Calculations on a 2D slab of ordered In0.5Ga0.5Se0.5Te0.5 (P3m1) (number of layers: 2) with HSE06@PBE (remark: doubtful) yield an ionization potential of 5.05 eV.
Calculations on the (110) surface plane of chalcopyrite CuGaSe2 (10.0 Å thick film) with r²SCAN+D3(BJ) yield an ionization potential of 5.34 eV.
Calculations on a sheet of ScFeCl6 with r²SCAN yield an ionization potential of 8.05 eV.
With revPBE, we obtain for the (100) surface of GeSiN2O (P21) (9.7 Å film) an ionization potential of 6.59 eV.
Calculations on a sheet of AsSbCl3I3 (P3) (1 layer) with r²SCAN+rVV10 (remark: doubtful) yield an ionization potential of 7.04 eV.
Calculations on a neutral Pt vacancy (next to 6 S) in a sheet of Pt4SeS7 (36-atom cell) with PBEsol (remark: doubtful) yield an ionization potential of 6.13 eV.
With r²SCAN+D3(BJ), we obtain for a 2D slab of ordered In0.5Ga0.5Se (R3m) (number of layers: 2) (remark: doubtful) an ionization potential of 5.59 eV.
Calculations on the (100) surface plane of orthorhombic GeN2Zn (10.9 Å thick film) with PBEsol yield an ionization potential of 5.55 eV.
Calculations on a sheet of WMoO6 (Pmc21) (1 layer) with r²SCAN (remark: doubtful) yield an ionization potential of 8.48 eV.
Calculations on the (11-20) surface plane of PbSeSn2Te2 (P3m1) (6.6 Å thick film) with HSE06@PBE yield an ionization potential of 4.56 eV.
With PBE+D3(BJ), we obtain for the (010) surface plane of Al3AsPSb (Imm2) (8.2 Å thick film) an ionization potential of 5.03 eV.
With RPBE, we obtain for the (11-20) surface plane of ordered Ge0.25Si0.75 (R3m) (7.8 Å layer with hydrogen surface passivation) an ionization potential of 4.64 eV.